GeSb2S4 (R-3m, #166) | HSE06+D3 | calculated least direct gap 0.61 eV | calculated band gap with spin-orbit coupling 0.53 eV | density 4.82 g/cm³ | energy above competing phases 98 meV/atom
VMgLa2O6 (R-3, #148) | HSE06 | calculated least direct gap 2.90 eV
Mg4Te3S (P-43m, #215) | HSE06 | calculated least direct gap 2.87 eV
Ag4TeSe (P21) | r2SCAN | calculated least direct gap 0.36 eV
Y2CS (P63/mmc, #194) | HSE06 | calculated least direct gap 0.98 eV | calculated band gap with spin-orbit coupling 0.66 eV | density 4.82 g/cm³ | energy above competing phases 26 meV/atom
V4SrO10 (P-1, #2) | HSE06 | calculated least direct gap 2.77 eV | density 3.89 g/cm³ | energy above competing phases -5 meV/atom
V2CaO6 (C2/m, #12) | HSE06 | calculated least direct gap 4.23 eV
MgAg3F6 (P21/c, #14) | HSE06 | calculated least direct gap 1.66 eV
GaZnAgSe3 (C222, #21) | HSE06 | calculated least direct gap 1.29 eV | calculated band gap with spin-orbit coupling 1.20 eV
ZnHgO2 (R-3m, #166) | r2SCAN | calculated least direct gap 1.11 eV
Gd2ReO5 (P4/n) | HSE06 | calculated least direct gap 2.05 eV
Li3SbS4 (Pmn21, #31) | HSE06 | calculated least direct gap 3.42 eV | calculated band gap with spin-orbit coupling 3.33 eV